Calculated properties

Ge1 O8 Si2 Sn1 [Pm], +1.5% biaxial strain in (001), no Poisson relaxation by DFT (PBEsol) -> mean distance to the closest neighbouring atom 1.849 Å, shortest Si–neighbor distance in the first coordination shell 1.795 Å, longest Si–neighbour distance in the first coordination sphere 1.880 Å
Ge1 Se8 V3, 2D form, biaxial in-plane strain ε = +2.4% by DFT (PBE) -> mean distance to the closest neighbouring atom 2.523 Å, out-of-plane distance between the outermost atoms 3.001 Å, shortest Se–neighbor distance in the first coordination shell 2.508 Å, longest Se–neighbour distance in the first coordination sphere 2.616 Å
Al1 K1 O6 Ru2 [Imm2], +1% biaxial strain in (001), no Poisson relaxation by DFT (r2SCAN) -> mean distance to the closest neighbouring atom 1.921 Å, shortest K–neighbor distance in the first coordination shell 2.313 Å, longest K–neighbour distance in the first coordination sphere 2.575 Å
Nb1 S8 Sn3, 2D form, biaxial in-plane strain ε = +1% by DFT (PBE) -> mean distance to the closest neighbouring atom 2.548 Å, out-of-plane distance between the outermost atoms 2.945 Å, shortest Nb–neighbor distance in the first coordination shell 2.505 Å, longest Nb–neighbour distance in the first coordination sphere 2.505 Å
Ag2Cu2Al [I4mm], -2.4% biaxial strain in the (001) plane, other dimensions held by DFT (PBEsol) -> mean distance to the closest neighbouring atom 2.530 Å, shortest Ag–neighbor distance in the first coordination shell 2.615 Å, longest Ag–neighbour distance in the first coordination sphere 3.093 Å
LiBr, sheet, +0.8% biaxial strain in its plane by DFT (PBEsol) -> mean distance to the closest neighbouring atom 2.532 Å, out-of-plane distance between the outermost atoms 3.055 Å, shortest Li–neighbor distance in the first coordination shell 2.532 Å, longest Li–neighbour distance in the first coordination sphere 2.595 Å
hafnium diselenide, 2D form, fixed TiSe$_2$ cell by DFT (r2SCAN) -> mean distance to the closest neighbouring atom 2.626 Å, out-of-plane distance between the outermost atoms 3.272 Å, average Hf-site bond length (6 nearest neighbors) 2.626 Å
Cu1 Sc1 [Pm-3m], fixed YCu cell by DFT (PBEsol) -> mean distance to the closest neighbouring atom 2.965 Å, average Sc-site bond length (8 nearest neighbors) 2.965 Å
Ca2 O6 Sn1 Zr1 [R3m], fixed Pb$_2$ZrSnO$_6$ cell by DFT (PBEsol) -> mean distance to the closest neighbouring atom 2.107 Å, average Ca-site bond length (3 nearest neighbors) 2.395 Å
rubidium hydride [Fm-3m], fixed KH cell by DFT (PBEsol) -> mean distance to the closest neighbouring atom 2.802 Å, average Rb-site bond length (6 nearest neighbors) 2.802 Å
Zr4Ge3Sn [P3m1], +2.4% biaxial strain in the (0001) plane, other dimensions held by DFT (PBEsol) -> mean distance to the closest neighbouring atom 2.723 Å, shortest Zr–neighbor distance in the first coordination shell 2.739 Å, longest Zr–neighbour distance in the first coordination sphere 3.654 Å
ordered In$_{0.5}$Ga$_{0.5}$S [P-6m2], +2.25% biaxial strain in (0001), no Poisson relaxation by PBE+D3(BJ) -> mean distance to the closest neighbouring atom 2.468 Å, shortest Ga–neighbor distance in the first coordination shell 2.418 Å, longest Ga–neighbour distance in the first coordination sphere 2.467 Å
Se8 Sn1 Ti3, 2D form, biaxial in-plane strain ε = +2% by DFT (PBEsol) -> mean distance to the closest neighbouring atom 2.574 Å, out-of-plane distance between the outermost atoms 3.051 Å, shortest Ti–neighbor distance in the first coordination shell 2.560 Å, longest Ti–neighbour distance in the first coordination sphere 2.576 Å
Cu5 Pt1 [C2/m], uniaxial [001] strain of +1%, laterally clamped by DFT (r2SCAN) -> mean distance to the closest neighbouring atom 2.529 Å, shortest Pt–neighbor distance in the first coordination shell 2.606 Å, longest Pt–neighbour distance in the first coordination sphere 2.692 Å
Ba1 O9 Pb3 Sr2 [P4/mmm], fixed BaSr$_2$Ti$_3$O$_9$ cell by DFT (r2SCAN) -> mean distance to the closest neighbouring atom 2.128 Å, average Pb-site bond length (6 nearest neighbors) 1.972 Å
Pt3Al [Pm-3m], on the lattice of Pt3Ni by DFT (PBE) -> mean distance to the closest neighbouring atom 2.741 Å, average Al-site bond length (12 nearest neighbors) 2.741 Å
As2 C1 Se5 Si1 [P3m1], fixed GeAs$_2$CSe$_5$ cell by rev-vdW-DF2 -> mean distance to the closest neighbouring atom 2.553 Å, average Si-site bond length (6 nearest neighbors) 2.654 Å
theta-aluminium oxide, strained +1.12% in shear between [001] and [010] by DFT (PBE) -> mean distance to the closest neighbouring atom 1.802 Å, shortest O–neighbor distance in the first coordination shell 1.771 Å, longest O–neighbour distance in the first coordination sphere 2.036 Å
RbI [Pm-3m], on the lattice of CsI by DFT (r2SCAN) -> mean distance to the closest neighbouring atom 3.996 Å, average Rb-site bond length (8 nearest neighbors) 3.996 Å
h-BN [P63/mmc], +1.8% shear strain between [1-100] and [11-20] by rev-vdW-DF2 -> mean distance to the closest neighbouring atom 1.444 Å, shortest B–neighbor distance in the first coordination shell 1.444 Å, longest B–neighbour distance in the first coordination sphere 1.457 Å
Br12 Cs4 In1 Nb1 [R-3m], uniaxial [11-20] strain of +1.6%, laterally clamped by DFT (PBE) -> mean distance to the closest neighbouring atom 2.864 Å, shortest Br–neighbor distance in the first coordination shell 2.546 Å, longest Br–neighbour distance in the first coordination sphere 2.737 Å
Zn3Bi2S2Cl8 [C2/m], -1.5% biaxial strain in the (001) plane, other dimensions held by PBE+D3(BJ) -> mean distance to the closest neighbouring atom 2.539 Å, shortest Bi–neighbor distance in the first coordination shell 2.664 Å, longest Bi–neighbour distance in the first coordination sphere 3.030 Å
Cl1 Hg2 P1 [R3m], fixed Hg$_2$AsCl cell by DFT (PBE) -> mean distance to the closest neighbouring atom 2.617 Å, average P-site bond length (4 nearest neighbors) 2.587 Å
Bi3 Sb1 Te6, 2D form, biaxial in-plane strain ε = +2% by DFT (PBEsol) -> mean distance to the closest neighbouring atom 3.059 Å, out-of-plane distance between the outermost atoms 7.328 Å, shortest Sb–neighbor distance in the first coordination shell 2.964 Å, longest Sb–neighbour distance in the first coordination sphere 3.209 Å